First-principles data

Crystal, System, Theory, Remark, Result
vacuum-separated HfO2 (111) slab containing 5 cation planes and constructed from the non-centrosymmetric orthorhombic structure (space group Pca2_1), "polar axis ∥ c, biaxial strain ε = -1.5%, 1 × (OH⁻ on the +P face, H⁺ on the −P face) added per 44 Å² surface cell", r²SCAN+rVV10, not checked against measurements, spacing between cation layers 1 and 2 (counted from the polarization's positive face) 2.982 Å; spacing between cation layers 2 and 3 (counted from the polarization's positive face) 2.969 Å; spacing between cation layers 3 and 4 (counted from the polarization's positive face) 2.980 Å; spacing between cation layers 4 and 5 (counted from the polarization's positive face) 2.966 Å
vacuum-separated ZrO2 (011) slab containing 8 cation planes and constructed from the non-centrosymmetric orthorhombic structure (space group Pca2_1), "polarization along c, per 38 Å² cell: 1 H2O on each side, 1 H⁺ removed from the positive side and added to the negative side", r²SCAN+rVV10, not checked against measurements, spacing between cation layers 1 and 2 (counted from the polarization's positive face) 1.390 Å; spacing between cation layers 2 and 3 (counted from the polarization's positive face) 1.992 Å; spacing between cation layers 3 and 4 (counted from the polarization's positive face) 1.735 Å; spacing between cation layers 4 and 5 (counted from the polarization's positive face) 1.837 Å; spacing between cation layers 5 and 6 (counted from the polarization's positive face) 1.758 Å; spacing between cation layers 6 and 7 (counted from the polarization's positive face) 1.860 Å
vacuum-separated Hf0.5Zr0.5O2 (011) slab containing 8 cation planes and constructed from the non-centrosymmetric orthorhombic structure (space group Pca2_1), "polar axis c, Hf and Zr in alternate planes, at +3% biaxial strain, with 1 × (OH⁻ added on the positive face and H⁺ added on the negative face) per 40 Å² cell", r²SCAN+rVV10, not checked against measurements, spacing between cation layers 1 and 2 (counted from the polarization's positive face) 1.320 Å; spacing between cation layers 2 and 3 (counted from the polarization's positive face) 1.965 Å; spacing between cation layers 3 and 4 (counted from the polarization's positive face) 1.660 Å; spacing between cation layers 4 and 5 (counted from the polarization's positive face) 1.833 Å; spacing between cation layers 5 and 6 (counted from the polarization's positive face) 1.659 Å; spacing between cation layers 6 and 7 (counted from the polarization's positive face) 1.882 Å
a free-standing (112) film of 6 cation layers cut from anatase (I41/amd) TiO2, with 1 × (O replaced by 2 Cl) on each face per 29 Å² cell, r²SCAN+rVV10, not checked against measurements, "spacing between cation layers 1 and 2 (counted from the surface, mean of both faces) 2.299 Å; spacing between cation layers 2 and 3 (counted from the surface, mean of both faces) 2.337 Å; spacing between cation layers 3 and 4 (counted from the surface, mean of both faces) 2.328 Å"